Calculated properties

BLYP predicts that ZrMoN2 (P-6m2) has a mean density of states in a window of roughly ±0.2 eV centred on E_F of 0.538 states/eV per atom. r²SCAN predicts that the (11-20) face of CeBaO2F2 (R3m, No. 160) (4.1 Å film) has an E_vac − E_CBM of 3.00 eV. r²SCAN gives a silicon-for-gallium substitution in Ag-Ga compound Ag3Ga (Pm-3m, No. 221) (1 in 8) a lattice parameter a of 4.077 Å, a mean distance between the dopant and its 12 nearest neighbours of 2.871 Å and a ΔV/V (per-atom volumes) of -0.206 %. r²SCAN gives a manganese-for-silicon substitution (next to 4 Ge) in Ge2Si (C2/m, No. 12) (12.5% Mn) a lattice parameter a of 20.54 Å, a b lattice parameter of 3.971 Å, a cell parameter along the c axis of 6.860 Å, a mean distance between the dopant and its 4 nearest neighbours of 2.443 Å and a ΔV/V (per-atom volumes) of 0.896 %. PBE+D3(BJ) predicts that a sheet of VSnS2Se2 (C2/m) (1 layer) has a ΔH_f of -0.43 eV per atom. PBEsol gives CdHg3Te4 (P-43m) a theoretical band gap of 0.00 eV. SevenNet-0 (machine-learned potential) gives TiHfSrBaO6 (Pmm2, No. 25) a ΔH_f of -3.28 eV per atom. LDA gives the (010) face of rubidium copper bromide (RbCuBr3) (Pbcn, No. 60) (18.3 Å film) (remark: not the ground state) a magnetization M of 0.00 Bohr magnetons per atom. PBE+D2 gives a selenium-for-nitrogen substitution (site 3 of 4) in Si2GeN4 (P21/m, No. 11) (1 in 16) a net spin magnetization integrated over the cell of 1 Bohr magnetons and a largest local magnetic moment (spin contribution) of 0.207 Bohr magnetons. LDA gives the (010) surface of Ni2GeSi (P21/m) (6.7 Å film) a mean density of states in a window of roughly ±0.2 eV centred on E_F of 0.394 states/eV per atom. PBE gives the (11-20) surface of WC-type MoN (P-6m2) (7.2 Å film) a mean density of states in a window of roughly ±0.2 eV centred on E_F of 0.682 states/eV per atom. PBEsol gives an antimony-for-tellurium substitution (site 5 of 5) in cadmium zinc telluride (Cd4ZnTe5) (Cm, No. 8) (1 in 15) a substitutional energy of 1.48 eV. EAM (force field) gives the (001) face of Ti-Al compound TiAl (C2/m, No. 12) (17.3 Å film) a surface energy γ of 1.20 J/m². HSE06 predicts that In4S3 (Pnnm) (remark: doubtful: the step to a band edge, which was taken from another method's bands, may not hold here) has a theoretical band gap of 0.84 eV. PET-MAD-S 1.6+D3(BJ) (machine-learned potential) predicts that Al4As3P (P-43m, No. 215) has a mean atomic volume of 22.0 A^3/atom. PBEsol gives zinc-blende GaP (F-43m, No. 216) a highest zone-center phonon frequency of the computed cell of 359.3 cm^-1. PBEsol predicts that magnesium yttrium sulfide (MgY2S4) (I41/amd, No. 141) has a lattice parameter a of 7.811 Å and a cell parameter along the c axis of 11.04 Å. PBEsol gives the (100) face of monoclinic AlGaO3 (C2/m, No. 12) (5.8 Å film) an E_vac − E_CBM of 3.76 eV. PBEsol predicts that InGaSbBi (R3m) has a mean atomic volume of 33.3 A^3/atom. LDA gives manganese palladium germanide (MnPdGe) (P-62m, No. 189) a ΔH_f of -0.18 eV per atom. r²SCAN gives RuZrSrBaO6 (Cm, No. 8) a magnetization M of 0.20 Bohr magnetons per atom. MACE-MPA-0 (machine-learned potential) gives the (001) face of Li-Ag compound LiAg2 (P2/m, No. 10) (13.8 Å film) a surface energy γ of 0.71 J/m². r²SCAN predicts that a zirconium-for-hafnium substitution (site 2 of 4) in TiHf4C2N3 (Cm, No. 8) (1 in 12) has a mean density of states in a window of roughly ±0.4 eV centred on E_F of 0.246 states/eV per atom. PBEsol predicts that TeMoO6 (P4cc) has a highest zone-center phonon frequency of the computed cell of 1035 cm^-1. MACE-MPA-0 (machine-learned potential) predicts that a neutral Nb-on-Ta antisite in TaNb3N4 (C2) (32-atom cell, from the pure elements) has an E_f of 0.01 eV. PBE+D3(BJ) predicts that a sheet of bismuth telluride (Bi2Te3) (R-3m, No. 166) (1 layer) has a mean nearest-neighbour distance of 3.092 Å, a thickness between the outermost atoms of 7.579 Å and a lattice parameter a of 4.344 Å. r²SCAN predicts that Ge substituting for Ga in chalcopyrite LiGaTe2 (I-42d) (1 in 10) has a net spin magnetization integrated over the cell of 1 Bohr magnetons and a largest local magnetic moment (spin contribution) of 0.128 Bohr magnetons. r2SCAN+rVV10 predicts that the (11-20) face of GePb3C3Sn (P3m1, No. 156) (5.9 Å film) has a theoretical band gap of 0.00 eV. PBEsol predicts that Cd2Mg2SSeTe2 (Pmm2, No. 25) has an average electron effective mass of 0.14 mₑ. revPBE+D3(BJ) gives Ga2TeSe (R3m) a mean atomic volume of 26.4 A^3/atom. SevenNet-0 (machine-learned potential) gives the (001) face of Rh-Co compound RhCo (C2/m, No. 12) (7.9 Å film) a surface energy γ of 1.93 J/m². PBE+D3(BJ) gives a sheet of WTaS2Se2 (Cm, No. 8) (1 layer) a cleavage energy of 0.61 J/m².